Simulation summary

Compound, System, Theory, Remark, Desorption energy of both gaseous products [eV]
"zinc-blende ZnS (110) carrying a H₂S per top Zn, a third of them as dissociated SH and H", "etch step *Zn + *SH + HCl(g) + H2O(g) → *Zn-Cl + H2O(g) + H2S(g) (HCl turning SH into H2S, with H2O as the proton's relay), 1.22 nm² surface cell", r²SCAN+rVV10, not checked against measurements; includes a rearrangement after desorption; the reference surface relaxed to a lower form, -0.01